crystal; case; theory; remark; result
amorphous InGaZnO4 of low density (5.53 g/cm³); "O atom (bonded to 2 In, 1 Ga and 1 Zn; 3.00 Å from the defect) at interstitial H (charge +1; as a hydroxyl; nearest metals Ga at 2.4 Å, Ga at 2.6 Å, Zn at 2.6 Å, Zn at 2.9 Å and Ga at 3.0 Å)"; HSE06 on r²SCAN geometries; "such values missed their lab check; a learned potential made the glass"; NQCC C_Q for ¹⁷O -1.09 MHz
In-Ga-Zn oxide (amorphous, 2:3:1 metal atomic ratio); "O atom (bonded to 3 Ga and 1 Zn; to 2 Ga and 1 Zn without the defect; 3.88 Å from the defect) at an O vacancy holding one H (charge -1; as H on metal; the missing O was bonded to 1 In and 2 Ga; nearest metals Ga at 1.6 Å, Ga at 2.2 Å, In at 2.5 Å, Ga at 2.7 Å and Ga at 3.5 Å)"; LAK on r²SCAN geometries; "such values missed their lab check; a learned potential made the glass; it may ionize in a larger cell; metals trap two of the electrons, and in HSE06 such forms are almost never as stable as charge +1; the sign means little, as η is near 1"; NQCC C_Q for ¹⁷O 2.20 MHz
In-Ga-Zn oxide (amorphous, 2:1:1 metal atomic ratio); "O atom (bonded to 2 In and 2 Zn; 2.39 Å from the defect) at an O vacancy (charge 0; the missing O was bonded to 2 In, 1 Ga and 1 Zn; nearest metals Zn at 1.4 Å, In at 2.3 Å, In at 2.4 Å, Ga at 2.4 Å and Zn at 3.5 Å)"; HSE06 on r²SCAN geometries; "such values missed their lab check; a learned potential made the glass; it may ionize in a larger cell"; NQCC C_Q for ¹⁷O -2.39 MHz
amorphous In-Ga-Zn oxide (In:Ga:Zn = 1:1:4); "O atom (bonded to 2 In and 2 Zn; 3.34 Å from the defect) at an O vacancy (charge 0; the missing O was bonded to 2 In and 2 Zn; nearest metals In at 1.8 Å, In at 2.2 Å, Zn at 2.4 Å, Zn at 3.0 Å and Zn at 3.4 Å)"; r²SCAN; "such values missed their lab check; a learned potential made the glass; it may ionize in a larger cell"; "NQCC C_Q for ¹⁷O -2.04 MHz; quadrupolar asymmetry 0.67"
In-Ga-Zn oxide (amorphous, 3:1:1 metal atomic ratio); "O atom (bonded to 3 In; 2.85 Å from the defect) at an O vacancy holding one H (charge -1; as H on metal; the missing O was bonded to 3 In; nearest metals In at 1.8 Å, In at 1.9 Å, In at 2.1 Å, Ga at 3.5 Å and In at 3.7 Å)"; r²SCAN; "such values missed their lab check; a learned potential made the glass; it may ionize in a larger cell; metals trap two of the electrons, and in HSE06 such forms are almost never as stable as charge +1"; "NQCC C_Q for ¹⁷O 4.99 MHz; quadrupolar asymmetry 0.60"
In-Ga-Zn oxide (amorphous, 2:2:1 metal atomic ratio); "O atom (bonded to 2 In and 2 Ga; 2.82 Å from the defect) at interstitial H (charge -1; as a hydroxyl; nearest metals Ga at 2.3 Å, In at 2.5 Å, In at 2.7 Å, In at 2.9 Å and Zn at 3.2 Å)"; HSE06 on r²SCAN geometries; "such values missed their lab check; a learned potential made the glass; metals trap two of the electrons, and in HSE06 such forms are almost never as stable as charge +1"; NQCC C_Q for ¹⁷O -2.52 MHz
In-Ga-Zn oxide (amorphous, 10:1:1 metal atomic ratio); "O atom (bonded to 3 In and 1 Zn; 3.07 Å from the defect) at an O vacancy (charge +2; the missing O was bonded to 3 In and 1 Zn; nearest metals Zn at 2.3 Å, In at 2.3 Å, In at 2.4 Å, In at 2.7 Å and Zn at 3.1 Å)"; HSE06 on r²SCAN geometries; "such values missed their lab check; a learned potential made the glass"; NQCC C_Q for ¹⁷O 1.32 MHz